crystal & symmetry & system & theory & remark & result & expt. \\
\hline
Mg2CdCuZn4O8 & Pm & - & PBE+U+D3(BJ) & - & magnetic moment 0.06 μB per atom & - \\
CdInAlS4 & R3m & nanosheet, 1-layer & r2SCAN+D3(BJ) & doubtful & E_vac − E_CBM 3.88 eV & - \\
WC-type NbN & P-6m2 & (11-20) surface, 7.3 Å film & DFT (PBE) & - & DOS near E_F (about ±0.2 eV) 0.559 states/eV per atom & - \\
orthorhombic silver indium sulfide(010) surface & - & film thickness 8.2 Å & DFT (PBEsol) & - & ionization potential (IP) 5.86 eV & - \\
orthorhombic chromium monoboride & - & - & DFT (PBEsol) & - & DOS near E_F (about ±0.2 eV) 0.673 states/eV per atom; mean Fermi velocity ⟨v_F⟩ 3.388 10⁵ m/s & - \\
moncheite (platinum ditelluride) & - & neutral Te-on-Pt antisite, supercell of 27 atoms & PBE+D3(BJ) & - & average outward movement of the atoms coordinating the defect site 0.231 Å; maximum atomic displacement in the host lattice 0.231 Å & - \\
CaCdSi2O6 & C2/c & neutral Cd vacancy, 40-atom cell & r2SCAN+rVV10 & - & total spin magnetic moment of the cell 2 μB; maximum site-projected spin moment 0.251 μB & - \\
1T-LiTiS2 & P-3m1 & (10-10) surface, 5.9 Å film & DFT (PBEsol) & - & specific surface energy 0.78 J/m2 & - \\
4H-silver(0001) surface & P63/mmc & film thickness 11.7 Å & DFT (PBEsol) & - & nearest-neighbor distance averaged over all atoms 2.853 Å; extent of the slab's atomic coordinates along the surface normal 9.286 Å; minimum distance between any two atoms 2.852 Å & - \\
RbZn4As3 & P4/mmm & - & MS2 & - & calculated HOMO-LUMO energy gap ΔE_HL 0.000 eV & - \\
CaAg4Bi2 & R-3m & (10-10) surface, 5.6 Å film & DFT (PBE) & - & specific surface energy 0.54 J/m2 & - \\
In2Al3AsSb4(11-20) surface & R3m & film thickness 6.7 Å & DFT (PBE) & - & ionization potential (IP) 4.88 eV & - \\
SnTi2O6 & C2 & Sb on the Ti site, on 1 of 8 sublattice sites & DFT (PBEsol) & doubtful & substitutional energy 6.45 eV & - \\
SnSiGe2 & P3m1 & - & WC & - & calculated HOMO-LUMO energy gap ΔE_HL 0.062 eV & - \\
ZrSnGeSiO8 & I-4 & - & DFT (PBEsol) & doubtful & harmonic average of the effective mass of holes over crystal directions 1.346 m₀ & - \\
ferroelectric LiTaO3 & R3c & - & DFT (PBEsol) & - & Voigt–Reuss–Hill shear modulus 88.72 GPa; Young's modulus (Voigt–Reuss–Hill average) 216.3 GPa; C11 230.5 GPa; C12 51.00 GPa; C13 82.46 GPa; C33 271.4 GPa & shear modulus = 92.02 GPa (trigonal, 298 K, Hill average of measured adiabatic single-crystal elastic constants), Young's modulus = 200 GPa (approximate value), C11 = 229 GPa (trigonal, single crystal), C12 = 47 GPa (single crystal, 298 K), C13 = 80 GPa (trigonal, single crystal, constant electric field), C33 = 282.7 GPa (trigonal, single crystal, 293 K, ultrasonic) \\